We ran r²SCAN+rVV10 on the (10-14) face of Sb4Te2S [No. 166] (remark: perhaps lowered by a distortion) and found that its specific surface energy is 0.49 J m-2.